{"compound": "methylated amorphous SiO2 with 2.8 Si-CH3/nm² and 1.4 OH/nm² (model of SiOCH)", "system": "pentakis(dimethylamido)tantalum adsorbed, surface cell area 1.45 nm²", "method": "transition-state theory on HSE06-D3(BJ)//r2SCAN+rVV10", "remark": "not checked against measurements; one patch of a glass that a learned potential made; the slab may have a lower form", "activation energy of non-dissociative desorption at 250 °C (Arrhenius) [eV]": 0.93, "base-10 logarithm of the rate constant for desorption of the intact molecule in s⁻¹ at 150 °C": 8.6, "base-10 logarithm of the rate constant for desorption of the intact molecule in s⁻¹ at 250 °C": 10.7, "base-10 logarithm of the rate constant for desorption of the intact molecule in s⁻¹ at 350 °C": 12.1, "base-10 logarithm of the rate constant for desorption of the intact molecule in s⁻¹ at 450 °C": 13.1}